When a surface Ag atom (bonded to H and 9 Ag, and to N of the adsorbate; 0.1 Å above the adsorbate-free surface's top heavy atom) beside the adsorbed product of the step N2H4 → NHNH2* + H* (N2H4 dissociates at a bond to H) on clean Ag(111) surface (at a coverage of 0.87/nm²) is calculated with RPBE ΔSCF on r2SCAN+rVV10 geometries (remark: the product may have lower forms), the core-level Ag 3d5/2 binding energy (from the Fermi level, calibrated to one measured line) is 368.06 eV and the core-level Ag 3d5/2 binding-energy shift (relative to the substrate's own line) is -0.26 eV.